crystal  symmetry  case  theory  remark  result
TiN(001)/m-HfO$_2$(010)/TiN(001) stack with 7.5 extra O atoms per nm²  -  O atom (bonded to 1 Al at 1.87 Å and 3 Hf at 2.18 to 2.21 Å; bonded to the added Al; 4.4 Å into the monoclinic HfO2(010) from the electrode's outer plane) at Al on Hf's site (3.4 Å into the monoclinic HfO2(010) from the electrode's outer plane) in a stack  PBEsol ΔSCF on r²SCAN geometries  atoms' shifts narrowly missed their lab check; one small model of the interface  core-level O 1s binding-energy shift (relative to the same atom without the defect) 0.53 eV; initial-state part of the O 1s shift (relative to the same atom without the defect) 0.37 eV; final-state (screening) part of the O 1s shift (relative to the same atom without the defect) 0.16 eV
diamond cubic Si  -  Mn$_{\mathrm{Si}}$ center, RTA at 300 K, 1×10^20 uncharged defects per cm³, each with 3 unpaired electrons  HSE06 (partly with r²SCAN force constants) + T-matrix and Boltzmann transport  the same calculation in r2SCAN missed its lab check; leaves out scattering by the defect's spin or reorientation; rough, as its electronic state depends on the k-points  phonon frequency (below which 50% of the heat is carried) 3.8 THz; phonon mean free path (below which 50% of the heat is carried) 71 nm
the aqueous cleavage of the Si-Ge bond of SiH2(GeH3)-GeH3 (a cluster model of SiGe) by water  -  3 further explicit waters, in pure water, associative path  ωB97M-V/SMD//B3LYP-D4  this method missed its lab check  electronic energy of the product complex relative to the separated reactants -69.8 kJ/mol
In-Zn-O in the amorphous phase (In:Zn at. ratio 2:1)  -  O atom (bonded to 4 In; 2.99 Å from the defect) at an O vacancy holding two H (charge 0; as two H on metals; the missing O was bonded to 2 In and 2 Zn; nearest metals In at 2.1 Å, Zn at 2.2 Å, Zn at 2.3 Å, In at 2.3 Å and Zn at 3.3 Å)  r2SCAN  not checked against measurements; a learned potential made the glass; with the core hole its sign may differ  initial-state O 1s binding-energy shift (relative to its element's mean in the defect-free film) 0.24 eV; initial-state O 1s binding-energy shift (relative to the same atom without the defect) 0.14 eV
MgO  Fm-3m  Cr on Mg's site, charge +1, 3 unpaired electrons, no free-carrier scattering, 1e20 defects/cm³  HSE06 (partly with r²SCAN force constants) + T-matrix and Boltzmann transport  the same calculation in r2SCAN missed its lab check on dopants that give free carriers; the defect's scattering is probably a little low; leaves out scattering by the defect's spin or reorientation  lattice thermal conductivity at 200 K 78.3 W/(m K); lattice thermal conductivity at 400 K 36.5 W/(m K); lattice thermal conductivity at 600 K 23.1 W/(m K)
Hf(OtBu)4 adsorbed on Ru(0001), with a quarter layer of O in hcp hollows (2×2)  -  intact molecule, surface coverage 0.57 nm^-2  rev-vdW-DF2  a bond of the surface opens  shortest bond from adsorbate Hf to surface O 2.20 Å
melt-quenched amorphous InGaZnO$_4$ (quench rate 3 K/ps)  -  O atom (bonded to 2 In and 2 Ga; 2.84 Å from the defect) at an O vacancy holding one H (charge -1; as H on metal; the missing O was bonded to 3 In; nearest metals In at 1.9 Å, In at 1.9 Å, In at 2.0 Å, Zn at 2.9 Å and Ga at 3.5 Å)  r2SCAN  such values missed their lab check; a learned potential made the glass; metals trap two of the electrons, and in HSE06 such forms are almost never as stable as charge +1; includes a lasting rearrangement of the glass  quadrupole coupling C_Q of ¹⁷O -3.80 MHz; field-gradient asymmetry η 0.32
ordered Hf$_{0.5}$Zr$_{0.5}$O$_2$  Cmmm, orthorhombic  N$_{\mathrm{O}}$ center, Wyckoff site 4g with 1 Hf and 2 Zr neighbors at an average distance of 2.10 Å  r²SCAN with HSE06 band edges  such peaks were too low in GaN; this method missed its lab check on levels  emission peak if radiative (electron capture at charge 0) 2.36 eV
Li1 Rh2 Si2  P4/mbm, tetragonal  r2SCAN lattice parameters and atomic positions  r²SCAN + spin-orbit coupling  -  product ρλ of resistivity and mean free path (constant mean free path, along a) 20.5 ×10⁻¹⁶ Ω m²; product ρλ of resistivity and mean free path (constant mean free path, along c) 17.2 ×10⁻¹⁶ Ω m²; product ρλ of resistivity and mean free path (constant mean free path, from the conductivity's mean over directions) 19.3 ×10⁻¹⁶ Ω m²
clean α-Al$_2$O$_3$(0001) surface  -  Hf atom (bonded to 4 Cl, and to 3 O of the surface) of intact adsorbed HfCl4, θ = 0.73 nm⁻²  HSE06 ΔSCF on r²SCAN+rVV10 geometries  not checked against measurements; at best metastable, as a reacted form is lower; less sure for a transition metal in a compound  core-level Hf 4f7/2 binding-energy shift (relative to Hf bonded to 4 Cl in gaseous HfCl4) -1.42 eV
Al2 Au1  Fm$\bar{3}$m, cubic  N$_{\mathrm{i}}$ center, energetically preferred site, N with 4 Al and 1 Au neighbors  r2SCAN  rough, from a coarse k-mesh  relaxation volume 6.9 Å³
In-Ga-O in the amorphous phase (In:Ga at. ratio 1:5)  -  Ga atom (neighbours O at 1.81, 1.85 and 1.88 Å; nearest metal Ga at 2.99 Å; 1.68 Å from the defect) with the most spin in its sphere at an O vacancy (charge +1; the missing O was bonded to 1 In and 2 Ga; nearest metals Ga at 1.6 Å, Ga at 1.7 Å, In at 2.6 Å, Ga at 3.3 Å and In at 3.7 Å)  LAK on r²SCAN geometries  not checked against measurements; a learned potential made the glass; the isotropic part lacks core polarization; this form is never the stable one in HSE06  isotropic ⁶⁹Ga hyperfine coupling 1881 MHz; principal ⁶⁹Ga hyperfine value (smallest in size) 1808 MHz; principal ⁶⁹Ga hyperfine value (middle in size) 1808 MHz; principal ⁶⁹Ga hyperfine value (largest in size) 2028 MHz
5-coordinate surface site on α-AlF$_3$(01$\bar{1}$2)  -  reaction Al(hfac)2* + F* → Al vacancy + AlF(hfac)2(g) at a top Al atom (originally bonded to 5 F), cell area 1.92 nm²  r²SCAN+rVV10  not checked against measurements; a state may be metastable  desorption energy of the etch product 4.99 eV
4H-SiC  P63mc  B on C's site next to interstitial H, 4H polytype, charge 0, Cs symmetry  HSE06 at r²SCAN's lattice  -  bond length H-B (at the defect) 1.186 Å
single gas-phase pair of neutral Sr and Hf atoms  -  lowest electronic state located, positive if the negative end points away from Hf  scalar-relativistic r²SCAN  -  dipole moment (0.35 Å apart) -1.88 D; dipole moment (0.4 Å apart) -0.08 D; dipole moment (0.45 Å apart) 2.97 D; dipole moment (0.5 Å apart) -1.51 D; dipole moment (0.6 Å apart) -2.70 D; dipole moment (0.7 Å apart) -2.51 D
gaseous SiCl2(NH3)  -  -  PBE0-D3(BJ)  -  dipole moment 5.53 D; HOMO energy -6.47 eV; calculated HOMO-LUMO gap 5.40 eV; zero-point energy 111.3 kJ/mol; standard entropy at 298 K 335 J/(mol K); harmonic wavenumber of the strongest infrared band 1262 cm-1